C in Fd-3m, As on C's site at the coherent twin boundary on (111), charge 0, with its carrier, as in a heavily doped crystal | r²SCAN | Bader charge of As (on the site nearest the fault plane): 1.66 e | distance from As to its nearest atom (on the site nearest the fault plane): 1.771 Å | Bader charge of As (far from the fault): 1.69 e | distance from As to its nearest atom (far from the fault): 1.766 Å | relaxation volume (far from the fault): 11.9 Å³
AlAs, O_As defect, charge -1, atom: As with 4 Al at 2.45 to 2.86 Å, 3.4 Å from the defect | r²SCAN | Bader charge of As (ground state): -1.88 e | change in the Bader charge of As (from the perfect crystal): 0.11 e
CuAu-I ordered InGaAs2 in P-4m2, As on Ga's site, In and Ga in alternate (001) planes (the real alloy is mostly random), charge +2 | r²SCAN | Bader charge of As (one atom 0.0 Å from the defect's centre): 0.10 e | Bader charge of As (mean over 4 atoms 2.5 Å from the defect's centre): -0.45 e | Bader charge of Ga (mean over 4 atoms 4.2 Å from the defect's centre): 0.68 e | Bader charge of In (mean over 7 atoms 4.2 Å from the defect's centre): 0.70 e
alpha-quartz SiO2, As_Si-V_Si complex, charge -3, atom: As with 4 O at 1.61 to 1.75 Å, part of the defect | r²SCAN | Bader charge of As (ground state): 2.68 e
zinc-blende GaAs in F-43m, vacancy of As next to interstitial H, charge 0, atom: As with 4 Ga at 2.41 to 2.49 Å, 4.0 Å from the defect | r²SCAN (remark: the vacancy's electrons may be shared out unevenly) | Bader charge of As (ground state): -0.66 e | change in the Bader charge of As (from the perfect crystal): 0.01 e
Si in Fd-3m, substitutional As on the Si site at the (111) intrinsic stacking fault, charge 0, with its carrier, as in a heavily doped crystal | r2SCAN (VASP) | Bader charge of As (on the site nearest the fault plane): -1.1 e | shortest As-Si distance (on the site nearest the fault plane): 2.428 Å | displacement of As off its site (on the site nearest the fault plane): 0.00 Å | Bader charge of As (far from the fault): -1.1 e | shortest As-Si distance (far from the fault): 2.426 Å | displacement of As off its site (far from the fault): 0.00 Å
Ge in Fd-3m, Ge-site As at the (111) ESF, charge 0, with its carrier, as in a heavily doped crystal | r2SCAN (VASP) | Bader charge of As (on the site nearest the fault plane): -0.4 e | shortest As-Ge distance (on the site nearest the fault plane): 2.498 Å | displacement of As off its site (on the site nearest the fault plane): 0.01 Å | Bader charge of As (far from the fault): -0.4 e | shortest As-Ge distance (far from the fault): 2.507 Å | displacement of As off its site (far from the fault): 0.00 Å
clean NiAl(110) slab, As atom (in AsH; bonded to H, and to 2 Ni and 2 Al of the surface) of reacted AsH3 (split into AsH (on Al and Ni) and 2 × H (on Ni)), coverage 1.08 per nm² | r2SCAN on r2SCAN+rVV10 geometries (remark: other products may be lower) | Bader charge of As (ground state): -0.74 e | Bader charge of As (with the core hole, counting its charge): -0.78 e | adsorbate's gain of Bader electrons with the core hole (which overstates the charge transfer): 0.89
TaSi2 in P6222, substitutional As on the Si site at a stacking fault on the (0001) plane, with a shift of 1/6[2-1-10] | r²SCAN | Bader charge of As (on the site nearest the fault plane): -0.83 e | distance from As to its nearest atom (on the site nearest the fault plane): 2.613 Å | Bader charge of As (far from the fault): -0.84 e | distance from As to its nearest atom (far from the fault): 2.603 Å | relaxation volume (far from the fault): 2.3 Å³
gaseous triethylarsine (AsEt3), As atom (bonded to 3 C), isolated molecule | r2SCAN on r2SCAN+rVV10 geometries | Bader charge of As (ground state): 0.76 e | Bader charge of As (with the core hole, counting its charge): 0.55 e
AlSb in F-43m, substitutional As on the Sb site at the (111) intrinsic stacking fault, charge 0 | r2SCAN (VASP) | Bader charge of As (on the site nearest the fault plane): -2.0 e | shortest As-Al distance (on the site nearest the fault plane): 2.522 Å | displacement of As off its site (on the site nearest the fault plane): 0.00 Å | Bader charge of As (far from the fault): -2.0 e | shortest As-Al distance (far from the fault): 2.519 Å | displacement of As off its site (far from the fault): 0.00 Å
Ru in Fm-3m, As substituting for Ru at the (111) coherent twin boundary | r²SCAN | Bader charge of As (on the site nearest the fault plane): -0.17 e | distance from As to its nearest atom (on the site nearest the fault plane): 2.687 Å | Bader charge of As (far from the fault): -0.20 e | distance from As to its nearest atom (far from the fault): 2.726 Å | relaxation volume (far from the fault): 1.8 Å³